Computed values

- amorphous InGaZnO4 with 6.9 OH per nm², surface O atom (bonded to Ga and 2 Zn; accepting an H bond from O; 2.9 Å below the adsorbate-free surface's top heavy atom) beside intact adsorbed SiMe2(NMe2)2, coverage 0.86 per nm²: r²SCAN on r²SCAN+rVV10 geometries (remark: one small patch, and a learned potential made the glass; the surface is metastable, as it has a lower form; a bond of the surface opens) ground-state partial charge on O from Bader analysis -1.28 e, final-state partial charge on O from Bader analysis, including the charge of the core hole -0.79 e
- OH-terminated α-cristobalite SiO2(101), 4.9 single SiOH/nm², reaction O-SiH2I* + O3 → O-SiHI(OOOH)* (oxidant's insertion; following O-H* + SiH2I2 → O-SiH2I* + HI; the grafted Si is bonded to one O of the surface), surface supercell of 1.63 nm²: transition-state theory on RPBE//r²SCAN+rVV10 (remark: not checked against measurements; one determinant describes ozone poorly) log10 of the reaction rate per free site in s⁻¹ from the gas at 1 Torr and 100 °C -2.0, log10 of the reaction rate per free site in s⁻¹ from the gas at 1 Torr and 200 °C -1.1, log10 of the reaction rate per free site in s⁻¹ from the gas at 1 Torr and 300 °C -0.5, log10 of the reaction rate per free site in s⁻¹ from the gas at 1 Torr and 400 °C 0.0
- *NH2NH → *NH2N + *H over Ru(10-15): harmonic transition-state theory on RPBE//rev-vdW-DF2 log10(kf/s⁻¹) at 200 °C 5.2, log10(kf/s⁻¹) at 300 °C 6.9, log10(kf/s⁻¹) at 400 °C 8.1, base-10 logarithm of the per-site reverse rate constant in s⁻¹ at 300 °C and unit coverages 5.4
- amorphous HfO2 with 6.7 OH/nm², inhibitor layer of 1,3-dimethylimidazol-2-ylidene (bound by IMe + H* → C5H9N2*), supercell area of 1.19 nm²: rev-vdW-DF2//r²SCAN+rVV10 (remark: r2SCAN+rVV10 missed its lab check on layers' densities and losses; one more molecule would fit; one patch of a glass that a learned potential made) saturation uptake per unit area, until sites run out or further molecules gain over 0.5 eV less than the first 0.8 molecules per nm²